Calculated properties

PET-OMat-S (machine-learned potential) run on Ni2AsI (R3m, No. 160) finished: atomic volume = 21.3 Å^3/atom
SevenNet-l3i5 (machine-learned potential) run on Zr4HfO10 (Immm, No. 71) (remark: without LO-TO splitting) finished: highest phonon wavenumber at q = 0 (without LO–TO splitting) = 636 cm⁻¹
r2SCAN+rVV10 run on TiSnPtSe6 (Cm, No. 8) (remark: doubtful: it includes the strain energy of another functional's geometry) finished: E_f = -0.69 eV atom⁻¹
rev-vdW-DF2 run on In3GaAs4 (R3m, No. 160) finished: atomic volume = 28.3 Å^3/atom
optB88-vdW run on InGaAsSb (Ima2, No. 46) (remark: doubtful: it includes the strain energy of another functional's geometry) finished: E_f = -0.14 eV atom⁻¹
PBE+D3(BJ) run on Zn2PCl (P3m1, No. 156) finished: atomic volume = 22.1 Å^3/atom
DFT (PBEsol) run on RuCrCoSi (F-43m, No. 216) finished: E_f = -0.33 eV atom⁻¹
hybrid DFT (HSE06) run on CuGaTe2, 2D sheet (remark: doubtful: this k-mesh is coarse for a metal) finished: work function φ = 5.37 eV
DFT (PBEsol) run on Sr2RuSnO6 (P4/mmm, No. 123) (remark: doubtful) finished: E_f = -2.03 eV atom⁻¹
DFT (PBEsol) run on LaNi2Si2 (I4/mmm, No. 139) finished: atomic volume = 15.9 Å^3/atom
DFT (PBEsol) run on BaFe4Sb12 (Im-3, No. 204) finished: net spin moment = 0.11 Bohr magnetons per atom
DFT (PBE) run on CoPdNi (P3m1) finished: DOS within ~0.2 eV of EF = 1.274 states/eV per atom, average Fermi velocity = 2.916 10⁵ m/s, electron spin polarization in an energy window around EF = -72.87 %, maximum site-projected spin moment = 1.865 μB
RPBE run on Fe2CoPd (P4mm, No. 99) finished: DOS within ~0.4 eV of EF = 0.770 states/eV per atom, electron spin polarization in an energy window around EF = -58.21 %, maximum site-projected spin moment = 2.954 μB
MACE-MPA-0 (machine-learned potential) run on Ga4N (P-43m, No. 215) finished: atomic volume = 16.2 Å^3/atom
DFT (r2SCAN) run on MnFeTiO5 (Cm, No. 8) (remark: doubtful: it includes the strain energy of another functional's geometry) finished: E_f = -2.36 eV atom⁻¹
DFT (PBEsol) run on SnGe3Si2P8 (Pm, No. 6) finished: atomic volume = 21.5 Å^3/atom